DFT results

| Crystal | Space group | Functional | Energy of mixing ΔE_mix (reference states: Pb₃SnS₄ and Pb₃SnSe₄, both in space group C2/m) [meV atom⁻¹] |
|---|---|---|---|
| Pb₃SnSe₂S₂ | C2/m | r²SCAN+rVV10 | 6.769 |